DFT results

formula & symmetry & case & functional & remark & result \\
\hline
rutile SnO2 & - & Cr(Sn), charge +1, spin 1/2, about D2h symmetry, nucleus: O with 1 Cr at 1.90 Å and 2 Sn at 2.12 to 2.14 Å, 1.9 Å from the atom with the most spin, mean of 4 alike & PBEsol on HSE06 geometries & the ground state is unsure & isotropic hyperfine parameter a for ¹⁷O 2.43 MHz; ¹⁷O dipolar hyperfine coupling T (A∥ = a_iso + 2T) 5.49 MHz; ¹⁷O NQCC 3.54 MHz; net spin within the atom's Voronoi cell -0.021 electrons \\
Ir(111), with a quarter layer of O in fcc hollows (2×2) & - & surface Ir atom (bonded to O and 9 Ir, and to Cl of the adsorbate; 1.2 Å below the adsorbate-free surface's top heavy atom) beside reacted SOCl2 (split into ClOS (on Ir and O) and Cl (on Ir)), coverage 0.98 per nm² & PBEsol ΔSCF on r2SCAN+rVV10 geometries & other products may be lower & BE(Ir 4f7/2) relative to the Fermi edge with single-line experimental calibration 60.71 eV; ΔBE(Ir 4f7/2) vs. the substrate peak -0.10 eV \\
hydroxylated hexagonal La2O3(0001) surface with 10.0 OH/nm² & - & band of the Hf-O stretch of OH bonded to Hf and two La (mixed with the skeletal bend at La bonded to eight O; bend of OH bonded to three La; one mode per cell) at the reacting site before the step O-H* + O-HfCl3* → (O)2HfCl2* + HCl (earlier: HfCl4 binds at O-H and loses Cl as HCl), 1.2 nm² cell & r2SCAN+rVV10 & one of several forms of this termination & avg. bond length (stretching bonds) 2.106 Å; Cartesian interatomic force constant along the bond 6.9 eV/Å²; share of the assigned vibration in the band 29 % \\
monoclinic ZrO2 & - & nearest-neighbor Si(Zr)–N(O) pair, charge +2, spin 1/2, on the O site with 3 Zr at a mean 2.09 Å, about C1 symmetry & HSE06 & - & N↑ − N↓ summed over all N atoms 0.74 electrons; N↑ − N↓ summed over all O atoms 0.26 electrons; N↑ − N↓ summed over all Si atoms 0.00 electrons; N↑ − N↓ summed over all Zr atoms 0.00 electrons \\
Ge(001)–HfO2 interface & - & added P atom (bonded to 1 O at 1.69 Å and 2 Ge at 2.40 to 2.44 Å; 0.3 Å into the Ge from the interface) at a Ge dangling bond (backed by two Ge and one O) with P in place of the Ge (charge 0; 0.3 Å into the Ge from the interface) in a stack & PBEsol ΔSCF on HSE06 geometries & atoms' shifts narrowly missed their lab check; one small model of the interface; includes a wider rearrangement of the stack & Ge-VBM-referenced P 2p3/2 binding energy E_b with single-line calibration to experiment 130.37 eV \\
RhSi & Pnma & vacancy-mediated migration of Re, on Rh's site, paired with a vacancy of Rh, axes b < a < c & RPBE on r2SCAN geometries & not checked against measurements & impurity–vacancy binding energy (positive if attractive) 0.26 eV \\
freestanding AlN thin film with (0001) orientation and 6 cation layers derived from the wurtzite structure (P63mc) & - & 2×2 cell, with 2 × (Cl⁻ added on the positive face and H⁺ added on the negative face) per 33 Å² cell & PBEsol on r2SCAN+rVV10 geometries & not checked against measurements; includes the effect of the field from its faces' net charge; the bare film is only metastable & total-energy change per pair of compensating surface charges, relative to the bare film, with HCl consumed (negative if favored) -5.646 eV \\
protonolysis reaction GaF3(g) + CH3CH2OH(g) → Ga(CH3CH2O)F2(g) + HF(g) & - & - & collision-limit rate theory on PBE0-D3(BJ)//ωB97X-D3(BJ) & the same calculation in ωB97M-V missed its lab check on rates; no saddle was found, and the real rate may be far lower; the pair may be trapped as a complex & upper-bound log₁₀[k_∞(100 °C)/(cm³ molec⁻¹ s⁻¹)] -11.8; upper-bound log₁₀[k_∞(200 °C)/(cm³ molec⁻¹ s⁻¹)] -11.4; upper-bound log₁₀[k_∞(300 °C)/(cm³ molec⁻¹ s⁻¹)] -11.2; upper-bound log₁₀[k_∞(400 °C)/(cm³ molec⁻¹ s⁻¹)] -11.0 \\